DFT results

At the r²SCAN+rVV10 level, MgSn3Br8 (C222) shows an occupation n_5s per Sn atom of 2.0, a DOS-weighted average of E − E_VBM over occupied Sn 5s states of -5.78 eV, an occupation n_5p per Sn atom of 1.5, an occupation n_4p per Br atom of 5.4 and a DOS-weighted average of E − E_VBM over occupied Br 4p states of -3.19 eV. At the r²SCAN+U level, tetragonal CoZnGeO4 (P4_122) shows an occupation n_4p per Ge atom of 0.9, a DOS-weighted average of E − E_VBM over occupied Ge 4p states of -5.42 eV, an occupation n_2p per O atom of 5.2 and a DOS-weighted average of E − E_VBM over occupied O 2p states of -3.53 eV. According to r²SCAN+U, NiTi4O4(PO4)4 (P21/c) has an occupation n_2p per O atom of 4.9 and a DOS-weighted average of E − E_VBM over occupied O 2p states of -2.85 eV. According to r²SCAN, tetragonal ordered Ba0.1Sr0.4Ca0.5 (P4/mmm) has an occupation n_5p per Ba atom of 6.0 and a barycentre of the filled part of the Ba 5p band referenced to the Fermi energy of -14.47 eV. According to r²SCAN+U+rVV10, RbFe2SnBr8 (P1) has an occupation n_4p per Rb atom of 6.0, a DOS-weighted average of E − E_VBM over occupied Rb 4p states of -9.75 eV, an occupation n_3d per Fe atom of 6.1, a DOS-weighted average of E − E_VBM over occupied Fe 3d states of -4.80 eV, an occupation n_5s per Sn atom of 1.9 and a DOS-weighted average of E − E_VBM over occupied Sn 5s states of -4.99 eV. At the r²SCAN+rVV10 level, monoclinic potassium yttrium actinium selenide (K3YAc2Se6) (C2/m) shows an occupation n_3p per K atom of 6.0, a DOS-weighted average of E − E_VBM over occupied K 3p states of -12.82 eV, an occupation n_4d per Y atom of 1.7, an occupation n_6d per Ac atom of 1.8, an occupation n_5f per Ac atom of 0.5 and a DOS-weighted average of E − E_VBM over occupied Ac 5f states of -1.79 eV. According to r²SCAN+rVV10, Ba2OTe (Cmcm) has an occupation n_5p per Ba atom of 5.9, a DOS-weighted average of E − E_VBM over occupied Ba 5p states of -12.06 eV, an occupation n_2p per O atom of 5.4, a DOS-weighted average of E − E_VBM over occupied O 2p states of -1.37 eV, an occupation n_5s per Te atom of 1.9 and a DOS-weighted average of E − E_VBM over occupied Te 5s states of -9.49 eV. According to r²SCAN, monoclinic Pb2CdB2O6 (C2/m) has an occupation n_2p per B atom of 1.0, a DOS-weighted average of E − E_VBM over occupied B 2p states of -4.56 eV, an occupation n_2p per O atom of 5.0 and a DOS-weighted average of E − E_VBM over occupied O 2p states of -2.87 eV. According to r²SCAN, orthorhombic NbPdCu2 intermetallic (Pmmn) has an occupation n_4d per Nb atom of 4.4, a barycentre of the filled part of the Nb 4d band referenced to the Fermi energy of -2.68 eV, an occupation n_4d per Pd atom of 9.2, a barycentre of the filled part of the Pd 4d band referenced to the Fermi energy of -3.88 eV, an occupation n_3d per Cu atom of 9.7 and a barycentre of the filled part of the Cu 3d band referenced to the Fermi energy of -3.26 eV. At the r²SCAN level, rhombohedral AmRa2B6O12 (R-3) shows an occupation n_2p per O atom of 4.4 and a barycentre of the filled part of the O 2p band referenced to the Fermi energy of -7.16 eV. According to r²SCAN, tetragonal Sr2Ni3PtSn4 intermetallic (P-4m2) has an occupation n_3d per Ni atom of 9.0, a barycentre of the filled part of the Ni 3d band referenced to the Fermi energy of -1.63 eV, an occupation n_5d per Pt atom of 9.2, a barycentre of the filled part of the Pt 5d band referenced to the Fermi energy of -3.47 eV, an occupation n_5s per Sn atom of 1.5 and a barycentre of the filled part of the Sn 5s band referenced to the Fermi energy of -7.62 eV. According to r²SCAN, monoclinic MoRhPd4 intermetallic (P2/m) has an occupation n_4d per Mo atom of 5.0, a barycentre of the filled part of the Mo 4d band referenced to the Fermi energy of -3.03 eV, an occupation n_4d per Rh atom of 8.2, a barycentre of the filled part of the Rh 4d band referenced to the Fermi energy of -2.83 eV, an occupation n_4d per Pd atom of 9.2 and a barycentre of the filled part of the Pd 4d band referenced to the Fermi energy of -3.04 eV. According to r²SCAN+rVV10, orthorhombic Ac3SbS6 (Cmc2_1) has an occupation n_3p per S atom of 4.6 and a DOS-weighted average of E − E_VBM over occupied S 3p states of -2.05 eV. According to r²SCAN, cubic Mg17In12 intermetallic (I-43m) has an occupation n_5s per In atom of 1.4, a barycentre of the filled part of the In 5s band referenced to the Fermi energy of -5.76 eV, an occupation n_5p per In atom of 3.0 and a barycentre of the filled part of the In 5p band referenced to the Fermi energy of -3.05 eV. According to r²SCAN+rVV10, triclinic C13H14O3S (P-1) has an occupation n_2p per C atom of 2.8, a DOS-weighted average of E − E_VBM over occupied C 2p states of -5.06 eV, an occupation n_1s per H atom of 0.7, a DOS-weighted average of E − E_VBM over occupied H 1s states of -5.65 eV, an occupation n_2p per O atom of 4.5 and a DOS-weighted average of E − E_VBM over occupied O 2p states of -5.19 eV. At the r²SCAN level, tetragonal Ba2AuIn intermetallic (P4/mmm) shows an occupation n_5p per Ba atom of 6.0, a barycentre of the filled part of the Ba 5p band referenced to the Fermi energy of -14.08 eV, an occupation n_5d per Au atom of 9.9, a barycentre of the filled part of the Au 5d band referenced to the Fermi energy of -4.32 eV, an occupation n_5s per In atom of 1.7 and a barycentre of the filled part of the In 5s band referenced to the Fermi energy of -4.88 eV.